Computed values

* Ti2FePtSb2 (space group I-42d), (110) surface, 4.3 Å film: r²SCAN ionization potential 4.26 eV
* trigonal Mo2Ta2Se5Te3 (space group P3m1, no. 156), neutral Ta-on-Mo antisite (next to 6 Se), 36-atom supercell: HISS largest spin moment on one atom 0.551 μB
* IrSc2Mg, (110)-cut slab, approximately 9 Å thick, indexed in the ordered unit cell, with Ru on the outermost Ir sites: HSE06 work function 3.71 eV
* In6GaP5As2 (space group Cm), neutral Ga-on-As antisite (site 2 of 2), 42-atom cell, from the pure elements: PBEsol (remark: doubtful) formation energy 1.65 eV
* Ir3B2 (space group Fdd2), (010) surface, 12.0 Å film: BEEF-vdW work function 5.38 eV
* tetragonal ZnAu3Y4(110) (space group P4/mmm, no. 123), thickness t = 7.5 Å: HSE12s (remark: doubtful: it includes the strain energy of another functional's geometry) surface energy 1.10 J/m²
* cubic RhIrMnHf (space group F-43m, no. 216): MACE-MPA-0 (machine-learned potential) (remark: without LO-TO splitting) highest zone-center phonon frequency 208 cm⁻¹
* cubic americium dioxide (AmO2) (space group Fm-3m, no. 225), substitutional P on the O site, site fraction 1/16: vdW-DF-cx+U (remark: doubtful) density of states within about 0.4 eV of the Fermi level 0.662 states/eV per atom, spin polarisation near the Fermi level 48.74 %
* FeGa (space group R-3m), Pb substituting for Ga (site 1 of 3), 1 in 13: PBEsol density of states within about 0.4 eV of the Fermi level 0.767 states/eV per atom, spin polarisation near the Fermi level -42.80 %, net spin moment of the cell 23.83 μB, largest spin moment on one atom 2.204 μB
* trigonal RhRu4 (space group P-3m1, no. 164), substitutional Au on the Ru site (site 4 of 4), x_Au = 4.17%: HSE06 density of states within about 0.4 eV of the Fermi level 0.705 states/eV per atom
* tetragonal In2Pt(101) (space group I4/mcm, no. 140), thickness t = 6.4 Å: AM05 work function 4.10 eV
* GaTaO4 (space group Pnc2): HISS calculated smallest direct gap 6.072 eV